Calculated properties

crystal; space group; system; functional; remark; result
monoclinic HfSn₂S₂Se₄; #8; +2.4% [010] uniaxial strain; r2SCAN+D3(BJ); -; "energy difference ΔE with respect to the unstrained lattice 4.801 meV per atom; uniaxial tensile stress (negative in compression) 2.527 GPa"
monoclinic TaNbMoS₆; #8; -; r2SCAN+D3(BJ); doubtful; DOS near EF (about ±0.2 eV) 0.258 states/eV per atom
tetragonal Ti₂FeIr₂CuGa₂; #115; -; PBEsol; -; "lattice parameter a 4.301 angstrom; lattice constant c 5.867 angstrom; crystal density 11.31 g/cm3; average nearest-neighbor distance ⟨dNN⟩ 2.592 angstrom; shortest bond length from Ti to its first coordination sphere 2.582 angstrom; longest Ti–X distance (X = first-shell neighbor) 3.042 angstrom"
tetragonal NiGaSe₂; #115; P = 3 GPa; mBEEF; -; calculated band gap 0.00 eV